1. AlInN2 (space group Cm): PBE mean nearest-neighbour (NN) distance of indium for a coordination number of 4 2.177 Å, mean nearest-neighbour (NN) distance of aluminum for a coordination number of 4 1.918 Å
2. InGaAl6B4As12 (space group #1): PBE mean nearest-neighbour (NN) distance of indium for a coordination number of 4 2.582 Å
3. AlIn2Ga5As8 (space group #8): r2SCAN mean nearest-neighbour (NN) distance of indium for a coordination number of 4 2.600 Å, mean nearest-neighbour (NN) distance of aluminum for a coordination number of 4 2.475 Å
4. Ga6AlInP6As2 (space group #1): PBEsol mean nearest-neighbour (NN) distance of indium for a coordination number of 4 2.511 Å
5. ScInGa3AlN6 (space group Cm): PBEsol mean nearest-neighbour (NN) distance of indium for a coordination number of 4 2.122 Å, mean nearest-neighbour (NN) distance of scandium for a coordination number of 4 2.052 Å
6. InBN2 (space group #8): r2SCAN mean nearest-neighbour (NN) distance of indium for a coordination number of 4 2.161 Å
7. MgIn2SnN4 (space group #6): PBEsol mean nearest-neighbour (NN) distance of indium for a coordination number of 4 2.150 Å
8. In2GaAlP4 (space group #38): PBE mean nearest-neighbour (NN) distance of indium for a coordination number of 4 2.556 Å
9. Al4In2P2As3Sb (space group Cm): r2SCAN mean nearest-neighbour (NN) distance of indium for a coordination number of 4 2.604 Å, mean nearest-neighbour (NN) distance of aluminum for a coordination number of 4 2.489 Å
10. In3GaP3As (space group #6): PBE mean nearest-neighbour (NN) distance of indium for a coordination number of 4 2.588 Å, mean nearest-neighbour (NN) distance of gallium for a coordination number of 4 2.473 Å
11. InGa2PAs2 (space group #44): PBE mean nearest-neighbour (NN) distance of indium for a coordination number of 4 2.617 Å
12. InGa7Al2As10 (space group #6): PBE mean nearest-neighbour (NN) distance of indium for a coordination number of 4 2.616 Å, mean nearest-neighbour (NN) distance of gallium for a coordination number of 4 2.496 Å
13. ScInGa2N4 (space group #6): PBEsol mean nearest-neighbour (NN) distance of indium for a coordination number of 4 2.142 Å, mean nearest-neighbour (NN) distance of scandium for a coordination number of 4 2.083 Å
14. Mg4AlIn3P4O20 (space group #1): PBEsol mean nearest-neighbour (NN) distance of indium for a coordination number of 4 2.035 Å
15. AlInGa4Sb6 (space group #8): PBE mean nearest-neighbour (NN) distance of indium for a coordination number of 4 2.839 Å, mean nearest-neighbour (NN) distance of aluminum for a coordination number of 4 2.710 Å
16. AlIn5P2As3Sb (space group P1): r2SCAN mean nearest-neighbour (NN) distance of indium for a coordination number of 4 2.646 Å
17. Al5In3N8 (space group #8): PBE mean nearest-neighbour (NN) distance of indium for a coordination number of 4 2.158 Å, mean nearest-neighbour (NN) distance of aluminum for a coordination number of 4 1.928 Å
18. Al5InAs5P (space group #8): PBE mean nearest-neighbour (NN) distance of indium for a coordination number of 4 2.621 Å, mean nearest-neighbour (NN) distance of aluminum for a coordination number of 4 2.472 Å
19. Al4In2P3As3 (space group #8): r2SCAN mean nearest-neighbour (NN) distance of indium for a coordination number of 4 2.564 Å, mean nearest-neighbour (NN) distance of aluminum for a coordination number of 4 2.432 Å
20. InGaSb2 (space group #8): PBEsol mean nearest-neighbour (NN) distance of indium for a coordination number of 4 2.797 Å
21. In3AlN4 (space group #6): PBEsol mean nearest-neighbour (NN) distance of indium for a coordination number of 4 2.144 Å
22. YInGa2Al2N6 (space group #8): PBEsol mean nearest-neighbour (NN) distance of indium for a coordination number of 4 2.105 Å, mean nearest-neighbour (NN) distance of yttrium for a coordination number of 4 2.172 Å
23. Al4In2As5P (space group #8): PBE mean nearest-neighbour (NN) distance of indium for a coordination number of 4 2.639 Å, mean nearest-neighbour (NN) distance of aluminum for a coordination number of 4 2.473 Å
24. In4PAs3 (space group #6): PBEsol mean nearest-neighbour (NN) distance of indium for a coordination number of 4 2.614 Å
25. In2Ga4P3As3 (space group #8): PBE mean nearest-neighbour (NN) distance of indium for a coordination number of 4 2.621 Å, mean nearest-neighbour (NN) distance of gallium for a coordination number of 4 2.441 Å
26. Al5InP3As3 (space group Cm): r2SCAN mean nearest-neighbour (NN) distance of indium for a coordination number of 4 2.534 Å, mean nearest-neighbour (NN) distance of aluminum for a coordination number of 4 2.427 Å
27. In4Te2SeS (space group #8): r2SCAN+D3(BJ) mean nearest-neighbour (NN) distance of indium for a coordination number of 4 2.736 Å
28. InPN2O (space group Cm): PBEsol mean nearest-neighbour (NN) distance of indium for a coordination number of 4 2.082 Å
29. In6P2As3Sb (space group #8): r2SCAN mean nearest-neighbour (NN) distance of indium for a coordination number of 4 2.650 Å
30. In2Ga2PSb3 (space group #8): PBEsol mean nearest-neighbour (NN) distance of indium for a coordination number of 4 2.734 Å, mean nearest-neighbour (NN) distance of gallium for a coordination number of 4 2.605 Å
31. Hg2In3GaSe8 (space group C2): r2SCAN mean nearest-neighbour (NN) distance of indium for a coordination number of 4 2.607 Å, mean nearest-neighbour (NN) distance of gallium for a coordination number of 4 2.432 Å
32. In3AlO6 (space group #8): PBEsol mean nearest-neighbour (NN) distance of indium for a coordination number of 4 2.131 Å